Calculated properties

[GGA-PBEsol] HgPdYGe2 (#119): single-crystal elastic constant C33 = 148.4 GPa, single-crystal elastic constant C44 = 37.34 GPa, Voigt-Reuss-Hill Poisson ratio ν_VRH = 0.355, longitudinal sound velocity vl (polycrystalline) = 3.943 km s⁻¹, transverse elastic wave velocity in the polycrystal = 1.868 km s⁻¹, elastic-constant Debye temperature TD = 233.4 K
[DFT-LDA] PdPtCuHf (#47): density of states N(E) averaged over approximately EF ± 0.2 eV = 0.828 states/eV per atom, average electron speed at the Fermi level = 2.954 10⁵ m/s
[MS-B86bl] AlInAgZr (#47): computed VBM–CBM gap = 0.00 eV
[rev-vdW-DF2] GeSc2STe3 (#160), -0.5% biaxial strain in the (0001) plane: density of states N(E) averaged over approximately EF ± 0.2 eV = 0.266 states/eV per atom
[r2SCAN meta-GGA] PbSnRh10 (#12): density of states N(E) averaged over approximately EF ± 0.4 eV = 1.182 states/eV per atom
[PET-MAD-S 1.6 (machine-learned potential)] Al2InZn2 (#139): wavenumber of the lowest-lying optical phonon at the Brillouin zone centre (negative if imaginary) = 49.95 cm⁻¹
[DD-r2SCANH+SOC] Ga3Ca3Ge2SbO14 (#150), on the lattice of Sr3Ga3Ge2SbO14: computed VBM–CBM gap = 6.34 eV
[r2SCAN+SOC] SnInAg (#166) (remark: doubtful: it includes the strain energy of another functional's geometry): formation enthalpy = 0.09 eV atom⁻¹
[r2SCAN meta-GGA] InGa2N3 (Imm2), +2% biaxial strain in the (100) plane: strain energy Es = 11.28 meV per atom, avg. in-plane stress (+ = tension) = 7.112 GPa
[SevenNet-l3i5 (machine-learned potential)] Al2Hg2ScBa (#164): bulk modulus B0 = 50 GPa
[rSCAN] AuTa2Si (#123): formation enthalpy = -0.16 eV atom⁻¹
[r2SCAN meta-GGA] MoNb5 (#65): distance from Mo to its farthest first-shell neighbor = 2.853 Å
[HSE06 hybrid DFT] SnZnV4C2 (#187): volume per atom = 12.4 Å3/atom
[PET-OMat-S (machine-learned potential)] BaMg3SnN4 (Cm): bulk modulus B0 = 96 GPa
[PET-OMat-S (machine-learned potential)] VZr2Ta2N5 (#187): Hill shear modulus = 175.2 GPa, Young's modulus (Voigt–Reuss–Hill average) = 434.5 GPa, single-crystal elastic constant C11 = 506.7 GPa, single-crystal elastic constant C12 = 135.9 GPa, single-crystal elastic constant C13 = 141.4 GPa, single-crystal elastic constant C33 = 675.4 GPa
[GGA-PBEsol] ordered K0.5Na0.5RbSe (#99): median photon energy hν for optical transitions = 4.770 eV
[PET-OMAD-S (machine-learned potential)] BaTe (#221) (remark: without LO-TO splitting): top zone-centre optical mode = 68 cm⁻¹
[MS0] MoW2Ta (#12): density of states N(E) averaged over approximately EF ± 0.2 eV = 0.350 states/eV per atom, average electron speed at the Fermi level = 8.050 10⁵ m/s
[GGA-PBEsol] AlHf2Si2 (#71), -1.6% biaxial strain in the (010) plane (remark: without LO-TO splitting): top zone-centre optical mode = 452 cm⁻¹
[r2SCAN meta-GGA] beta-MoB, +3.6% biaxial strain in the (100) plane, other dimensions held: wavenumber of the lowest-lying optical phonon at the Brillouin zone centre (negative if imaginary) = 176.3 cm⁻¹
[PET-OMat-S (machine-learned potential)] V2Ni3 (I4/mmm) (remark: without LO-TO splitting): top zone-centre optical mode = 288 cm⁻¹
[HSE06+D3] HRhS2 (Pmn21), +2% biaxial strain in the (010) plane (remark: doubtful: the k-points may have missed a band edge, or a crossing of bands): computed VBM–CBM gap = 1.48 eV
[r2SCAN+rVV10] GaAu3Ba2 (#25) (remark: doubtful: it includes the strain energy of another functional's geometry): formation enthalpy = -0.74 eV atom⁻¹
[GGA-PBEsol] ZnAl2Te4 (I-4): bulk modulus B0 = 34 GPa